crystal & system & functional & remark & mean Born effective charge of Sr along a [e] & mean Born effective charge of Sr along b [e] & mean Born effective charge of Sr along c [e] & mean Born effective charge of Ti along a [e] & mean Born effective charge of Ti along b [e] & mean Born effective charge of Ti along c [e] \\
\hline
(001)-oriented SrTiO3/SrZrO3 perovskite superlattice & 3:1 layering, zero stress, Pc, pc axes labelled a ≤ b & PBEsol on r²SCAN+rVV10 geometries & not checked against measurements; its symmetry isn't settled & 2.53 & 2.53 & 2.57 & 6.54 & 6.54 & 6.65 \\